First-principles data

* amorphous SiO2 surface with 1.4 free OH/nm², etch step (*O)3Si(OH) + HF(g) + HF(g) → (*O)3SiF + HF(g) + H2O(g) (HF replacing OH, with a second HF as the proton's relay), scission of the 1.62 Å bond at the Si with starting Si-O bonds of 1.62, 1.64, 1.64 and 1.66 Å, in-plane cell area 1.45 nm²: r²SCAN+rVV10 (remark: one patch of a glass that a learned potential made; one site of one small amorphous model; other bonds change too; the surface is metastable, as it has a lower form) r(Si–F) (newly formed bond, product) 1.58 Å
* H-covered Si(110) with one adatom bound to each topmost Si, etch step (*Si)(*SiH)2SiF + F2(g) → (*SiH)2SiF2 + *SiF (F2 breaking the Si-Si back bond), 1.25 nm² slab model: r²SCAN+rVV10 length of the new Si-F bond in the product (shorter of two) 1.60 Å, length of the new Si-F bond in the product (longer of two) 1.64 Å
* β-Si3N4(0001) surface with 6.0 NH2 groups and 6.0 NH groups per nm², etch step (*N)2(*NH)Si(OCH3) + HF(g) + H2O(g) → (*N)2SiF(OCH3)···*NH2 + H2O(g) (HF adding across the Si-N back bond (to *NH), with H2O as the proton's relay), 1.50 nm² slab model: r²SCAN+rVV10 r(Si–F) (newly formed bond, product) 1.74 Å, r(N–H) (newly formed bond, product) 1.04 Å